Simulation summary

hybrid DFT (HSE06) gives a neutral O interstitial in Zr8CN7 (P4/mmm) (32-atom cell, from the pure elements) (remark: doubtful: it includes the strain energy of another functional's geometry) a formation energy of -0.21 eV.